Relaxed structures from a DFT study of HF adsorbed on Si-terminated IrSi(011) (axes b < a < c) precovered with 10.2 F per nm²

They can include metastable forms and reference structures, such as a clean host or a free molecule. Learned potentials proposed many of the starting structures, and made any amorphous part.

A slab (F17HIr48Si48), relaxed in rev-vdW-DF2 with the first 48 atoms held:
114
Lattice="13.176 0 0 -5.5698 11.9409 0 0 0 22.5" pbc="T T F"
Si 6.923 2.416 6
Si -0.296 2.818 6
Si 2.237 5.401 6
Si 8.194 5.803 6
Si -2.449 8.386 6
Si 3.507 8.788 6
Si 6.04 11.371 6
Si -1.179 11.774 6
Ir 0.398 0.6 6.788
Ir 4.62 2.107 6.788
Ir 8.888 3.585 6.788
Ir -0.066 5.092 6.788
Ir 4.201 6.571 6.788
Ir 8.423 8.078 6.788
Ir -0.485 9.556 6.788
Ir 3.737 11.063 6.788
Ir 6.696 0.194 7.05
Ir 10.963 1.672 7.05
Ir 2.009 3.179 7.05
Ir 6.277 4.657 7.05
Ir -2.677 6.164 7.05
Ir 1.59 7.643 7.05
Ir 5.812 9.15 7.05
Ir -3.096 10.628 7.05
Si 2.703 0.961 7.837
Si 8.66 1.364 7.837
Si 11.193 3.947 7.837
Si 3.973 4.349 7.837
Si 6.506 6.932 7.837
Si -0.713 7.334 7.837
Si 1.82 9.917 7.837
Si 7.777 10.319 7.837
Si 12.434 0.724 8.916
Si 5.215 1.126 8.916
Si 7.747 3.709 8.916
Si 0.528 4.111 8.916
Si 3.061 6.694 8.916
Si 9.018 7.096 8.916
Si -1.625 9.68 8.916
Si 4.331 10.082 8.916
Ir 10.131 0.415 9.704
Ir 1.222 1.894 9.704
Ir 5.444 3.401 9.704
Ir 9.712 4.879 9.704
Ir 0.758 6.386 9.704
Ir 5.025 7.864 9.704
Ir -3.929 9.371 9.704
Ir 0.339 10.849 9.704
Ir -2.244 11.89 9.844
Ir 11.759 2.899 9.917
Ir 7.134 5.942 9.886
Ir -1.855 7.474 9.87
Ir 2.41 8.895 9.905
Ir 7.507 1.509 9.975
Ir 2.821 4.482 9.984
Ir 6.644 10.474 10.007
Si -1.196 5.231 10.637
Si 2.613 11.251 10.622
Si 3.506 2.224 10.662
Si 9.511 2.679 10.741
Si 4.866 5.616 10.678
Si 7.322 8.232 10.71
Si 0.102 8.678 10.73
Si -4.473 11.613 10.717
Si 3.772 7.836 11.829
Si -3.227 8.535 11.846
Si 5.084 11.065 11.847
Si -0.174 1.98 11.861
Si 6.106 2.257 11.934
Si 1.237 5.23 11.877
Si 8.572 5.003 11.991
Ir 0.652 11.639 12.161
Ir 1.961 2.914 12.425
Ir -2.611 6.281 12.358
Ir 6.17 4.772 12.464
Ir 1.418 7.587 12.467
Ir 5.761 8.79 12.481
Ir 7.302 11.657 12.542
Ir 10.618 1.445 12.578
Ir 3.453 5.561 12.561
Ir 2.99 10.033 12.559
Ir 4.108 1.291 12.719
Ir 8.271 2.81 12.652
Ir -0.692 4.307 12.652
Ir 8.05 7.346 12.705
Ir -1.055 8.888 12.723
Ir -3.211 10.817 12.72
Si 4.339 3.503 13.575
Si -0.498 6.582 13.565
Si -1.03 11.021 13.742
Si 5.867 6.705 13.904
Si 1.848 1.006 13.961
Si 3.699 11.813 13.953
Si 8.697 9.265 14.067
Si 1.998 8.832 14.41
F 0.264 0.711 14.51
F 4.305 6.418 14.492
F 8.078 0.713 14.68
Si 10.768 2.458 14.69
F -1.095 3.414 14.899
F 7.451 9.89 14.89
F 9.548 3.489 14.975
F 4.434 3.551 15.17
F -0.5 6.545 15.19
F -3.527 8.712 15.24
F 4.533 11.178 15.164
F 6.586 6.747 15.343
F 0.846 9.436 15.336
F -0.969 11.251 15.319
F 2.463 1.198 15.429
F 1.715 4.904 15.528
F 3.037 8.336 15.509
H 0.954 5.332 15.873
F 10.833 1.577 16.008

A slab (F17HIr48Si48), relaxed in rev-vdW-DF2 with the first 48 atoms held:
114
Lattice="13.176 0 0 -5.5698 11.9409 0 0 0 22.5" pbc="T T F"
Si 6.923 2.416 6
Si -0.296 2.818 6
Si 2.237 5.401 6
Si 8.194 5.803 6
Si -2.449 8.386 6
Si 3.507 8.788 6
Si 6.04 11.371 6
Si -1.179 11.774 6
Ir 0.398 0.6 6.788
Ir 4.62 2.107 6.788
Ir 8.888 3.585 6.788
Ir -0.066 5.092 6.788
Ir 4.201 6.571 6.788
Ir 8.423 8.078 6.788
Ir -0.485 9.556 6.788
Ir 3.737 11.063 6.788
Ir 6.696 0.194 7.05
Ir 10.963 1.672 7.05
Ir 2.009 3.179 7.05
Ir 6.277 4.657 7.05
Ir -2.677 6.164 7.05
Ir 1.59 7.643 7.05
Ir 5.812 9.15 7.05
Ir -3.096 10.628 7.05
Si 2.703 0.961 7.837
Si 8.66 1.364 7.837
Si 11.193 3.947 7.837
Si 3.973 4.349 7.837
Si 6.506 6.932 7.837
Si -0.713 7.334 7.837
Si 1.82 9.917 7.837
Si 7.777 10.319 7.837
Si 12.434 0.724 8.916
Si 5.215 1.126 8.916
Si 7.747 3.709 8.916
Si 0.528 4.111 8.916
Si 3.061 6.694 8.916
Si 9.018 7.096 8.916
Si -1.625 9.68 8.916
Si 4.331 10.082 8.916
Ir 10.131 0.415 9.704
Ir 1.222 1.894 9.704
Ir 5.444 3.401 9.704
Ir 9.712 4.879 9.704
Ir 0.758 6.386 9.704
Ir 5.025 7.864 9.704
Ir -3.929 9.371 9.704
Ir 0.339 10.849 9.704
Ir -2.252 11.876 9.829
Ir 11.761 2.894 9.918
Ir 7.124 5.93 9.887
Ir -1.853 7.47 9.875
Ir 2.401 8.891 9.912
Ir 7.516 1.513 9.951
Ir 2.824 4.473 9.979
Ir 6.636 10.463 10.001
Si 3.526 2.205 10.644
Si -1.18 5.221 10.621
Si 2.585 11.261 10.616
Si 9.512 2.667 10.741
Si 4.845 5.621 10.671
Si 7.291 8.232 10.707
Si -4.485 11.611 10.687
Si 0.082 8.664 10.763
Si -0.134 1.931 11.84
Si 3.736 7.801 11.833
Si -3.326 8.395 11.818
Si 5.079 11.045 11.847
Si 6.091 2.326 11.886
Si 1.247 5.211 11.861
Si 8.509 4.95 11.963
Ir -2.64 6.163 12.324
Ir 0.426 10.73 12.331
Ir 2.078 2.845 12.413
Ir 6.125 4.734 12.448
Ir 4.301 0.971 12.525
Ir 1.409 7.581 12.518
Ir 5.704 8.758 12.491
Ir 7.312 11.627 12.53
Ir 10.63 1.426 12.564
Ir -0.658 4.226 12.608
Ir 3.443 5.52 12.572
Ir 2.961 10.032 12.572
Ir 8.261 2.761 12.651
Ir 7.964 7.252 12.678
Ir -3.248 10.673 12.665
Ir -1.187 8.644 12.767
Si 4.263 3.304 13.496
Si -0.507 6.457 13.584
Si 1.963 0.928 13.864
Si 5.812 6.684 13.917
Si -1.282 10.75 13.933
Si 3.672 11.847 13.919
Si 8.625 9.171 14.036
F 0.374 0.658 14.454
F 8.007 0.787 14.533
F 4.259 6.311 14.499
Si 2.03 8.784 14.461
Si 10.805 2.45 14.667
F 7.358 9.847 14.799
F -1.026 3.352 14.888
F 9.61 3.528 14.901
F 4.477 3.296 15.08
F -0.46 6.348 15.206
F 4.403 11.238 15.206
F 2.601 1.085 15.326
F -3.665 8.623 15.261
F 6.508 6.755 15.364
F 0.906 9.365 15.436
F 1.815 4.819 15.545
F 3.139 8.331 15.508
F -1.195 10.948 15.503
H 1.004 5.206 15.818
F 10.803 1.595 16.003

A slab (F17HIr48Si48), relaxed in rev-vdW-DF2 with the first 48 atoms held:
114
Lattice="13.176 0 0 -5.5698 11.9409 0 0 0 22.5" pbc="T T F"
Si 6.923 2.416 6
Si -0.296 2.818 6
Si 2.237 5.401 6
Si 8.194 5.803 6
Si -2.449 8.386 6
Si 3.507 8.788 6
Si 6.04 11.371 6
Si -1.179 11.774 6
Ir 0.398 0.6 6.788
Ir 4.62 2.107 6.788
Ir 8.888 3.585 6.788
Ir -0.066 5.092 6.788
Ir 4.201 6.571 6.788
Ir 8.423 8.078 6.788
Ir -0.485 9.556 6.788
Ir 3.737 11.063 6.788
Ir 6.696 0.194 7.05
Ir 10.963 1.672 7.05
Ir 2.009 3.179 7.05
Ir 6.277 4.657 7.05
Ir -2.677 6.164 7.05
Ir 1.59 7.643 7.05
Ir 5.812 9.15 7.05
Ir -3.096 10.628 7.05
Si 2.703 0.961 7.837
Si 8.66 1.364 7.837
Si 11.193 3.947 7.837
Si 3.973 4.349 7.837
Si 6.506 6.932 7.837
Si -0.713 7.334 7.837
Si 1.82 9.917 7.837
Si 7.777 10.319 7.837
Si 12.434 0.724 8.916
Si 5.215 1.126 8.916
Si 7.747 3.709 8.916
Si 0.528 4.111 8.916
Si 3.061 6.694 8.916
Si 9.018 7.096 8.916
Si -1.625 9.68 8.916
Si 4.331 10.082 8.916
Ir 10.131 0.415 9.704
Ir 1.222 1.894 9.704
Ir 5.444 3.401 9.704
Ir 9.712 4.879 9.704
Ir 0.758 6.386 9.704
Ir 5.025 7.864 9.704
Ir -3.929 9.371 9.704
Ir 0.339 10.849 9.704
Ir 7.487 1.501 9.84
Ir 2.823 4.481 9.871
Ir -1.851 7.459 9.871
Ir 2.453 8.933 9.923
Ir 6.638 10.447 9.893
Ir -2.259 11.891 9.852
Ir 11.748 2.911 9.95
Ir 7.113 5.928 9.956
Si 3.555 2.227 10.643
Si 7.306 8.234 10.644
Si -1.178 5.222 10.66
Si 4.833 5.594 10.738
Si 0.114 8.688 10.718
Si 2.569 11.291 10.671
Si -4.539 11.614 10.739
Si 9.415 2.648 10.802
Si -2.988 8.559 11.816
Si 5.361 11.349 11.819
Si -0.003 2.088 11.911
Si 8.497 5.169 11.9
Si 1.331 5.406 11.883
Si 3.947 7.946 11.907
Ir 0.697 11.735 12.255
Ir 2.113 3.146 12.364
Ir -2.583 6.295 12.382
Ir 5.926 9.104 12.372
Ir 6.132 4.342 12.451
Ir 1.55 7.73 12.468
Ir 3.286 10.205 12.585
Ir 4.225 1.422 12.739
Ir 10.884 1.629 12.714
Ir -0.588 4.413 12.696
Ir 3.55 5.696 12.654
Ir 8.096 7.502 12.688
Ir -3.031 10.773 12.699
Ir -0.889 8.958 12.797
Ir -5.532 11.857 12.783
Ir 8.73 3.13 12.922
Si 6.67 1.988 13.225
Si -0.393 6.669 13.572
Si 1.946 1.091 13.659
Si 4.194 3.599 13.714
Si -0.978 11.119 13.819
Si 6.651 6.015 14.028
Si -4.318 9.31 14.103
Si 4.179 11.809 14.091
Si 2.158 9.002 14.343
F 6.588 1.936 14.846
F 5.418 6.708 14.799
Si 11.143 2.478 14.889
F -0.789 3.527 15.024
F 7.748 10.06 15.004
F 5.223 11.011 15.017
F 8.738 0.505 15.158
F 1.858 1.256 15.249
F 7.64 5.604 15.222
F -0.357 6.635 15.201
F -3.369 8.641 15.219
F 4.209 3.655 15.306
F 3.255 8.411 15.339
F 1.1 9.655 15.344
F -1.013 11.295 15.402
F 9.892 3.321 15.453
F 2.032 5.389 15.549
H 1.193 5.723 15.813
F 11.493 1.435 16.036

A slab (F17HIr48Si48), relaxed in rev-vdW-DF2 with the first 48 atoms held:
114
Lattice="13.176 0 0 -5.5698 11.9409 0 0 0 22.5" pbc="T T F"
Si 6.923 2.416 6
Si -0.296 2.818 6
Si 2.237 5.401 6
Si 8.194 5.803 6
Si -2.449 8.386 6
Si 3.507 8.788 6
Si 6.04 11.371 6
Si -1.179 11.774 6
Ir 0.398 0.6 6.788
Ir 4.62 2.107 6.788
Ir 8.888 3.585 6.788
Ir -0.066 5.092 6.788
Ir 4.201 6.571 6.788
Ir 8.423 8.078 6.788
Ir -0.485 9.556 6.788
Ir 3.737 11.063 6.788
Ir 6.696 0.194 7.05
Ir 10.963 1.672 7.05
Ir 2.009 3.179 7.05
Ir 6.277 4.657 7.05
Ir -2.677 6.164 7.05
Ir 1.59 7.643 7.05
Ir 5.812 9.15 7.05
Ir -3.096 10.628 7.05
Si 2.703 0.961 7.837
Si 8.66 1.364 7.837
Si 11.193 3.947 7.837
Si 3.973 4.349 7.837
Si 6.506 6.932 7.837
Si -0.713 7.334 7.837
Si 1.82 9.917 7.837
Si 7.777 10.319 7.837
Si 12.434 0.724 8.916
Si 5.215 1.126 8.916
Si 7.747 3.709 8.916
Si 0.528 4.111 8.916
Si 3.061 6.694 8.916
Si 9.018 7.096 8.916
Si -1.625 9.68 8.916
Si 4.331 10.082 8.916
Ir 10.131 0.415 9.704
Ir 1.222 1.894 9.704
Ir 5.444 3.401 9.704
Ir 9.712 4.879 9.704
Ir 0.758 6.386 9.704
Ir 5.025 7.864 9.704
Ir -3.929 9.371 9.704
Ir 0.339 10.849 9.704
Ir 7.524 1.507 9.915
Ir 11.79 2.962 9.916
Ir 2.824 4.481 9.872
Ir 2.436 8.93 9.933
Ir 6.619 10.446 9.89
Ir -2.268 11.895 9.906
Ir 7.077 5.915 9.95
Ir -1.846 7.471 9.965
Si 3.509 2.275 10.66
Si 7.34 8.227 10.664
Si 0.15 8.638 10.729
Si 2.624 11.228 10.679
Si -4.57 11.595 10.748
Si 9.497 2.66 10.773
Si -1.147 5.236 10.757
Si 4.768 5.658 10.78
Si -3.292 8.403 11.835
Si 0.025 2.09 11.893
Si 6.199 2.385 11.867
Si 8.426 5.115 11.884
Si 1.509 5.441 11.874
Si 3.838 8.035 11.918
Si -0.836 10.966 11.886
Si 5.311 11.439 11.861
Ir 5.834 9.157 12.338
Ir 6.723 0.135 12.37
Ir 2.04 3.135 12.386
Ir -2.695 6.121 12.39
Ir 4.121 1.284 12.647
Ir 10.885 1.8 12.56
Ir 1.46 7.786 12.577
Ir -3.167 10.774 12.566
Ir 6.089 4.659 12.669
Ir 7.926 7.506 12.735
Ir -1.094 8.81 12.654
Ir 3.302 10.354 12.726
Ir 8.469 2.989 12.809
Ir -0.56 4.358 12.821
Ir 3.673 5.904 12.781
Ir 7.537 11.885 12.77
Si 1.921 0.978 13.679
Si 9.578 0.323 14.024
Si 4.828 3.062 14.042
Si 10.444 3.827 13.983
Si 0.216 6.316 14.046
Si 8.688 9.395 14.039
Si 1.739 9.373 14.288
F 9.997 5.358 14.549
F 8.363 1.034 14.847
Si 6.264 5.607 14.816
F 3.703 3.835 14.922
F -0.956 7.063 14.894
F 7.496 10.097 14.9
F 0.488 10.152 14.936
F 7.551 6.581 15.021
F 5.712 2.31 15.152
F 1.204 5.819 15.213
F 5.027 6.583 15.157
F -3.56 8.784 15.2
F 4.961 11.763 15.219
F 1.959 1.052 15.276
F 0.104 3.154 15.314
F 10.691 3.223 15.49
F 2.584 8.926 15.568
H -0.749 3.016 15.706
F 6.404 4.652 16.077

A slab (F16Ir48Si48), relaxed in rev-vdW-DF2 with the first 48 atoms held:
112
Lattice="13.176 0 0 -5.5698 11.9409 0 0 0 22.5" pbc="T T F"
Si 6.923 2.416 6
Si -0.296 2.818 6
Si 2.237 5.401 6
Si 8.194 5.803 6
Si -2.449 8.386 6
Si 3.507 8.788 6
Si 6.04 11.371 6
Si -1.179 11.774 6
Ir 0.398 0.6 6.788
Ir 4.62 2.107 6.788
Ir 8.888 3.585 6.788
Ir -0.066 5.092 6.788
Ir 4.201 6.571 6.788
Ir 8.423 8.078 6.788
Ir -0.485 9.556 6.788
Ir 3.737 11.063 6.788
Ir 6.696 0.194 7.05
Ir 10.963 1.672 7.05
Ir 2.009 3.179 7.05
Ir 6.277 4.657 7.05
Ir -2.677 6.164 7.05
Ir 1.59 7.643 7.05
Ir 5.812 9.15 7.05
Ir -3.096 10.628 7.05
Si 2.703 0.961 7.837
Si 8.66 1.364 7.837
Si 11.193 3.947 7.837
Si 3.973 4.349 7.837
Si 6.506 6.932 7.837
Si -0.713 7.334 7.837
Si 1.82 9.917 7.837
Si 7.777 10.319 7.837
Si 12.434 0.724 8.916
Si 5.215 1.126 8.916
Si 7.747 3.709 8.916
Si 0.528 4.111 8.916
Si 3.061 6.694 8.916
Si 9.018 7.096 8.916
Si -1.625 9.68 8.916
Si 4.331 10.082 8.916
Ir 10.131 0.415 9.704
Ir 1.222 1.894 9.704
Ir 5.444 3.401 9.704
Ir 9.712 4.879 9.704
Ir 0.758 6.386 9.704
Ir 5.025 7.864 9.704
Ir -3.929 9.371 9.704
Ir 0.339 10.849 9.704
Ir 7.523 1.505 9.912
Ir 11.788 2.962 9.921
Ir 2.824 4.48 9.872
Ir 2.433 8.928 9.936
Ir 6.619 10.444 9.889
Ir -2.269 11.894 9.909
Ir 7.078 5.914 9.95
Ir -1.846 7.478 9.957
Si 3.517 2.271 10.661
Si -1.165 5.252 10.722
Si 7.343 8.226 10.664
Si 0.147 8.641 10.739
Si 2.623 11.227 10.679
Si 9.49 2.66 10.785
Si 4.771 5.656 10.78
Si -4.566 11.588 10.751
Si -3.284 8.408 11.841
Si 0.02 2.07 11.89
Si 6.217 2.385 11.876
Si 8.428 5.116 11.889
Si 1.516 5.441 11.867
Si 3.827 8.031 11.917
Si -0.839 10.97 11.886
Si 5.304 11.433 11.861
Ir 5.828 9.149 12.334
Ir 6.721 0.132 12.372
Ir 2.029 3.134 12.373
Ir -2.695 6.121 12.375
Ir 10.882 1.793 12.567
Ir 1.453 7.771 12.586
Ir -3.166 10.783 12.586
Ir 4.12 1.288 12.654
Ir 6.093 4.659 12.668
Ir 7.927 7.51 12.737
Ir -1.09 8.82 12.67
Ir 3.296 10.349 12.725
Ir 8.485 3.003 12.829
Ir -0.555 4.34 12.758
Ir 3.677 5.899 12.781
Ir 7.53 11.868 12.766
Si 1.903 1 13.665
Si 9.58 0.314 14.031
Si 4.828 3.068 14.043
Si 10.534 3.798 14.024
Si 0.204 6.269 14.032
Si 8.688 9.394 14.046
Si 1.74 9.356 14.295
F 10.038 5.338 14.524
F 8.364 1.038 14.842
Si 6.281 5.611 14.814
F 3.704 3.851 14.917
F -0.964 7.04 14.865
F 7.491 10.095 14.899
F 7.588 6.558 15.018
F 0.494 10.136 14.951
F 5.062 6.613 15.142
F 5.706 2.316 15.158
F 1.151 5.721 15.213
F -3.563 8.782 15.21
F 4.948 11.732 15.224
F 1.838 1.18 15.255
F 10.815 3.223 15.496
F 2.596 8.908 15.568
F 6.395 4.658 16.078
